Calculated properties

W in Im$\bar{3}$m, unsupported Ø 0.76 nm nanowire with [100] axial orientation, made, 9 atoms/cell | DFT-r2SCAN | density of states at the Fermi level 1.26 states/(eV atom)
TiN(111) with a complete O monolayer at the would-be N positions and 1/3 ML of H bound to O, C atom (in a molecule with no bond to the surface; bonded to 3 H and N; one of 3 alike) of intact adsorbed NMe3, surface concentration Γ = 1.08 nm⁻² | r²SCAN+rVV10 (remark: an idealized termination) | bond length C-H 1.09 Å | bond length C-N 1.47 Å | height above the adsorbate-free surface's top heavy atom 2.8 Å